Computed values

We ran r²SCAN+U on MgNi2AsO6 (P1, triclinic) and found that its square root of the per-axis mean-square displacement (MSD) of Mg at 0 K is 0.049 Å, its square root of the per-axis mean-square displacement (MSD) of Ni at 0 K is 0.036 Å, its square root of the per-axis mean-square displacement (MSD) of As at 0 K is 0.031 Å and its square root of the per-axis mean-square displacement (MSD) of O at 0 K is 0.050 Å.